Ti3Fe5RuSi3 (Imm2, #44) by rev-vdW-DF2 => volume 11.7 Å³ per atom